At the HSE06+D3(BJ) level, Zr₂S₂SeTe (P3m1, trigonal) ((0001)-plane biaxial strain: +1%) shows a mean atomic volume of 23.9 Å3/atom.
According to DFT-PBEsol, Pb4Cd2Se3Te3 (Cm) has a bulk modulus of 52 GPa.
According to DFT (r2SCAN), Ga4NAs2P (P3m1) has a lowest optical-branch frequency at the BZ center (negative for an imaginary mode) of 52.18 cm⁻¹.
At the DFT (r2SCAN) level, CaMg₂P₂O₈ (P3̄, trigonal) shows a mean atomic volume of 13.4 Å3/atom.
According to DFT (r2SCAN), NbTaSi2C4 (P3m1) (-1.6% uniaxial strain along [11-20]) has a lowest optical-branch frequency at the BZ center (negative for an imaginary mode) of 79.70 cm⁻¹.
According to DFT-PBEsol, Zn2Mg2SeTe3 (R3m) (+2% uniaxial strain along [11-20], other dimensions held) (remark: without LO-TO splitting) has an ω_max(Γ) of 281 cm⁻¹.
At the r2SCAN+rVV10 level, HfS2 (P63mc) shows a lowest optical-branch frequency at the BZ center (negative for an imaginary mode) of 19.05 cm⁻¹.
According to DFT-PBEsol, Sr₄Ga₆O₁₂Te (I4̄3m, cubic) (lattice fixed to that of Sr₄Al₆O₁₂Te) has a calculated smallest valence-to-conduction band gap at the same k-point of 2.277 eV.